Simulation summary

Chlorine substituting for phosphorus (Cl_P) in zincblende indium phosphide (F-43m) (charge +2) was studied in HSE06 (partly with r2SCAN force constants) + T-matrix (remark: not checked against measurements; the defect's scattering is probably a little low; a charged defect's resonance can depend on the cell's size), where its lowest-lying phonon scattering resonance frequency, phase-shift derived, sharp or broad equals 1.7 THz.
Aluminum vacancies in α-alumina (R-3c) (charge -3) was studied in r2SCAN + T-matrix (remark: not checked against measurements; the defect's scattering is probably a little low; a charged defect's resonance can depend on the cell's size; the change in the bonds probably reaches beyond the atoms calculated; a lower structure may have been missed; this charge state may not be the stable one), where its lowest-lying phonon scattering resonance frequency, phase-shift derived, sharp or broad equals 7.4 THz.
Within PBEsol (partly with r2SCAN force constants) + T-matrix, chromium at an interstitial site (Cr_i) in 4H-silicon carbide (4H polytype, charge +1, 1 unpaired electron) (remark: not checked against measurements; the defect's scattering is probably a little low; a charged defect's resonance can depend on the cell's size; leaves out scattering by the defect's spin or reorientation) is found to have a lowest-lying phonon scattering resonance frequency, phase-shift derived, sharp or broad of 8.9 THz.
Within PBEsol (partly with r2SCAN force constants) + T-matrix, iridium substituting for aluminum (Ir_Al) in 2H-aluminum nitride (charge +2) (remark: not checked against measurements; the defect's scattering is probably a little low; a charged defect's resonance can depend on the cell's size; from a small supercell, whose images affect the defect strongly) is found to have a lowest-lying phonon scattering resonance frequency, phase-shift derived, sharp or broad of 2.2 THz.
Interstitial Co in zinc-blende GaAs (F-43m) (charge +1, 2 unpaired electrons) was studied in PBEsol (partly with r2SCAN force constants) + T-matrix (remark: not checked against measurements; the defect's scattering is probably a little low; a charged defect's resonance can depend on the cell's size; leaves out scattering by the defect's spin or reorientation), where its lowest-lying phonon scattering resonance frequency, phase-shift derived, sharp or broad equals 3.2 THz.
Within PBEsol (partly with r2SCAN force constants) + T-matrix, arsenic at an interstitial site (As_i) in bixbyite indium oxide (charge +3) (remark: not checked against measurements; the defect's scattering is probably a little low; a charged defect's resonance can depend on the cell's size; rough, as an atom is too loosely held to be harmonic) is found to have a lowest-lying phonon scattering resonance frequency, phase-shift derived, sharp or broad of 0.83 THz.
Within PBEsol (partly with r2SCAN force constants) + T-matrix, Pb on Zn's site in wurtzite ZnO (P63mc) (neutral) (remark: not checked against measurements) is found to have a lowest-lying phonon scattering resonance frequency, phase-shift derived, sharp or broad of 1.3 THz.
Within r2SCAN + T-matrix, Sb on Zn's site in ZnInGaO4 (R3m) (ordered model, charge +3) (remark: not checked against measurements; the defect's scattering is probably a little low; a charged defect's resonance can depend on the cell's size; the real, disordered material conducts heat much less well) is found to have a lowest-lying phonon scattering resonance frequency, phase-shift derived, sharp or broad of 2.4 THz.
Within PBEsol (partly with r2SCAN force constants) + T-matrix, carbon at an interstitial site (C_i) in zincblende Ge0.5Si0.5 (ordered model, charge +1, 1 unpaired electron) (remark: not checked against measurements; leaves out scattering by the defect's spin or reorientation; from a small supercell, whose images affect the defect strongly; the real, disordered material conducts heat much less well) is found to have a lowest-lying phonon scattering resonance frequency, phase-shift derived, sharp or broad of 1.7 THz.
Within PBEsol (partly with r2SCAN force constants) + T-matrix, a substitutional yttrium impurity (Y_C) in carbon (C) (Fd-3m) (charge -1) (remark: not checked against measurements; from a small supercell, whose images affect the defect strongly) is found to have a lowest-lying phonon scattering resonance frequency, phase-shift derived, sharp or broad of 3.5 THz.
Silicon at an interstitial site (Si_i) in zincblende boron phosphide (charge +2) was studied in HSE06 (partly with r2SCAN force constants) + T-matrix (remark: not checked against measurements; from a small supercell, whose images affect the defect strongly; the force constants are rough), where its lowest-lying phonon scattering resonance frequency, phase-shift derived, sharp or broad equals 6.0 THz.
Potassium at an interstitial site (K_i) in silicon-I (charge +1) was studied in r2SCAN + T-matrix (remark: not checked against measurements), where its lowest-lying phonon scattering resonance frequency, phase-shift derived, sharp or broad equals 7.2 THz.